Calculated properties

According to DFT-PBEsol, Hf2MoCo6Al3 [P4/mmm] (constrained to the Ti2MoCo6Al3 lattice) (remark: doubtful) has a net spin moment of 0.07 μB per atom.

According to MACE-MPA-0 (machine-learned potential), PdAu8 [I4/mmm] has a V/N of 17.7 Å³ per atom.